DFT results

CH₃ on Ir(211) at an initial Cp coverage of 1.6 nm⁻², periodic surface cell of 1.82 square nanometres; optB88-vdW//rev-vdW-DF2 (remark: the same calculation in rev-vdW-DF2 missed its lab check on clean surfaces); adsorption energy (negative values indicate binding): -2.49 eV
ZrCl4 adsorbed on bare GaSb(110), coverage 0.63 per nm², intact; rev-vdW-DF2//r2SCAN+rVV10 (remark: the same calculation in r2SCAN+rVV10 missed its lab check); E_ads (negative for stable adsorption): -0.86 eV